[r2SCAN+rVV10] OH-terminated α-cristobalite SiO2(101) with 4.9 OH nm⁻² as single silanols, reaction Ga-O-H* + InMe3 → Ga-O-InMe2* + CH4 (next cycle's ligand exchange; following O-H* + GaMe3 → O-GaMe2* + CH4 and then O-GaMe2* + H2O → O-GaMe(OH)* + CH4 and then O-GaMe(OH)* + H2O → O-Ga(OH)2* + CH4; the grafted Ga is bonded to one O and one OH of the surface), 1.63 nm² supercell (remark: the reference surface relaxed to a lower form; the starting fragment isn't quite the equation's): E_HOMO − E_vac of the slab after the reaction step with any gaseous product removed = -6.61 eV, E_LUMO of the reacted slab vs. vacuum (any gas-phase product removed) = -1.46 eV, post-step minus pre-step surface dipole moment per cell (outward positive, any released gas excluded) = 0.16 e Å
[HSE06 hybrid DFT] monoclinic hafnium oxide, nearest-neighbor H(i)–W(Hf) pair, spin magnetic moments of 2 and 1 μB in charge states +1 and 0, respectively, metastable in charge state +1: ΔQ in the one-dimensional configuration coordinate diagram (+1/0) = 4.53 amu^½ Å, peak atomic displacement for the +1/0 charge-state pair = 1.17 angstrom